Calculated properties

Calculations on Sm2IrB3 in P6/mmm with r2SCAN yield an energy of formation of -0.47 eV/atom.